DFT-HSE06 gives triclinic YNa2KBr3Cl3 (space group P1) a calculated bandgap energy of 6.00 eV. DFT-PBEsol gives the (11-20) surface of Li2YO6I (space group R-3) (5.1 Å film) an electron affinity of 5.07 eV. DFT-HSE06 gives a Re_Nb center in fergusonite NbLaO4 (substituted fraction x = 1/4) an a of 7.229 Å, a unit-cell parameter b of 11.49 Å, a cell parameter along the c axis of 5.145 Å, a mean dopant–neighbour distance over the 4 closest atoms of 1.878 Å and a relative change in volume per atom of -1.667 %. DFT-r2SCAN predicts that a Ni_Au center in tetragonal InAu2Pd (space group P4/mmm) (substituted fraction x = 1/16) has an electronic DOS in a window of about ±0.4 eV centered on the Fermi energy of 0.396 states/eV per atom.